[DFT-HSE06] orthorhombic MnCaSiO4 (Pnma, #62): largest atomic moment = 4.26 μB, magnetisation = 0.00 T, lead of parallel spins over the best other order = -8 meV per magnetic atom
[r²SCAN+U] triclinic V4MgO10 (P-1, #2): largest atomic moment = 0.67 μB, magnetisation = 0.00 T, lead of parallel spins over the best other order = -5 meV per magnetic atom